Ba2CdBi2 (Cmc21), neutral Cd vacancy, 30-atom cell, from the pure elements; PET-MAD-S 1.6+D3(BJ) (machine-learned potential); defect formation enthalpy ΔHf: 1.48 eV